First-principles data

We ran rev-vdW-DF2 on the band of the twist of CH2 bonded to C and N (mixed with the wag of CH2 bonded to C and N; the higher in wavenumber of 2 such; 3 modes per cell) at the reacting site after the step Hf(NEtMe)4 → Hf(NEtMe)3* + NEtMe* on pristine β-Si3N4(0001) (1.5 nm² cell) (remark: not checked against measurements; the product may have lower forms) and found that its infrared intensity (per cell, field normal to the surface) is 0.9 km/mol. We ran r²SCAN on r²SCAN+rVV10 geometries on a surface Ru atom (bonded to 2 H and 9 Ru, and to Si of the adsorbate; 1.1 Å below the adsorbate-free surface's top heavy atom) beside reacted SiH3(NiPr2) (split into C6H14NSi (on O and Ru) and 3 × H (on Ru)) on (0001) face of ruthenium with 25% of its hcp hollows filled by oxygen in a 2×2 superstructure (coverage 0.99 per nm²) (remark: other products may be lower) and found that its Bader charge of Ru (ground state) is -0.12 e and its Bader charge of Ru (with the core hole, counting its charge) is -0.41 e.